Calculated properties

Compound & Space group & System & Functional & Result \\
\hline
CsNdHgSe3 & Cmcm, No. 63 & - & DFT-r2SCAN & maximum directional lattice thermal conductivity at 300 K from the Boltzmann transport equation with r2SCAN 1.07 W/(m K) \\
CaLa2Te4 & I-42d & - & r2SCAN+rVV10 & maximum directional lattice thermal conductivity at 300 K from the Boltzmann transport equation with r2SCAN 1.00 W/(m K) \\
Ga4Al2O9 & P-3c1 & - & DFT-r2SCAN & maximum directional lattice thermal conductivity at 300 K from the Boltzmann transport equation with r2SCAN 14.92 W/(m K); lattice thermal conductivity enhancement on isotopic purification at 300 K (r2SCAN) 1.21 % \\
stannite CuZn2GaSe4 & - & - & DFT-r2SCAN & maximum directional lattice thermal conductivity at 300 K from the Boltzmann transport equation with r2SCAN 9.93 W/(m K); lattice thermal conductivity enhancement on isotopic purification at 300 K (r2SCAN) 1.71 % \\
cinnabar-type mercury(II) selenide & - & - & r2SCAN+rVV10 & maximum directional lattice thermal conductivity at 300 K from the Boltzmann transport equation with r2SCAN 0.80 W/(m K) \\
MgCd3S4 & Pmn21, No. 31 & temperature: 300 & r2SCAN+rVV10 & maximum directional lattice thermal conductivity at 300 K from the Boltzmann transport equation with r2SCAN 6.10 W/(m K); isotopically pure average lattice thermal conductivity at 300 K (r2SCAN, BTE) 5.96 W/(m K); proportion of heat-carrying phonon scattering due to four-phonon interactions in an r2SCAN BTE calculation at 300 K 24.1 %; phonon MFP at 50% of cumulative κ_L at 300 K from the Boltzmann transport equation with r2SCAN 111.2 nm; aa component of the lattice thermal conductivity tensor at 300 K (BTE with r2SCAN force constants) 5.79 W/(m K); lattice thermal conductivity along the b axis at 300 K (BTE, r2SCAN) 5.50 W/(m K) \\
cubic dimagnesium silicide & - & - & DFT-r2SCAN & maximum directional lattice thermal conductivity at 300 K from the Boltzmann transport equation with r2SCAN 12.44 W/(m K); lattice thermal conductivity enhancement on isotopic purification at 300 K (r2SCAN) 8.72 % \\
Ba3Sr4O7 & R-3m, No. 166 & temperature: 300 & DFT-r2SCAN & maximum directional lattice thermal conductivity at 300 K from the Boltzmann transport equation with r2SCAN 3.85 W/(m K); isotopically pure average lattice thermal conductivity at 300 K (r2SCAN, BTE) 3.73 W/(m K); proportion of heat-carrying phonon scattering due to four-phonon interactions in an r2SCAN BTE calculation at 300 K 13.9 %; phonon MFP at 50% of cumulative κ_L at 300 K from the Boltzmann transport equation with r2SCAN 16.6 nm; aa component of the lattice thermal conductivity tensor at 300 K (BTE with r2SCAN force constants) 3.85 W/(m K); lattice thermal conductivity along the b axis at 300 K (BTE, r2SCAN) 3.85 W/(m K) \\